DFT results

Task: estimate the DFT (r2SCAN) result for CuPS3 (C2/m) (C2/m ordering, 43% unlike pairs) (remark: doubtful: it includes the strain energy of another functional's geometry).
Answer: relative energy vs. the C2/m ordering with 57% heteroatomic pairs 223 meV atom⁻¹